Calculations on Cu3PS4 (copper thiophosphate) in P-43m with HSE06 hybrid DFT yield a calculated smallest direct gap of 1.503 eV, a shear modulus (Hill average) of 31.72 GPa, a Young's modulus (Hill average) of 83.61 GPa, an elastic constant C11 of 104.9 GPa, an elastic constant C12 of 62.37 GPa and an elastic constant C44 of 41.46 GPa.

Calculations on PbMg2ZnSe4 in Pm with r2SCAN meta-GGA yield a calculated smallest direct gap of 2.027 eV.